Calculated properties

Formula  System  Functional  Remark  Lower bound on the imaginary mode frequency at the first-order saddle point [cm^-1]
amorphous SiO2 surface with an OH density of 4.1 nm⁻²  reaction O-H* + O-SiH2Me* → (O)2SiHMe* + H2 (later ligand exchange; following O-H* + SiH3Me → O-SiH2Me* + H2; the grafted Si is bonded to one O of the surface), surface supercell of 1.45 nm²  r2SCAN+rVV10  one patch of a glass that a learned potential made  963